ZnSe [#160] by r2SCAN -> lowest optical phonon at the zone centre (negative if imaginary) 50.46 cm⁻¹, mean electronic relative permittivity 6.332, long-wavelength refractive index (mean over directions) 2.516 [experiment: ZnSe (F-43m): electronic permittivity = 5.7, refractive index = 2.62]
GaAlP2 [#160] by r2SCAN -> lowest optical phonon at the zone centre (negative if imaginary) 74.18 cm⁻¹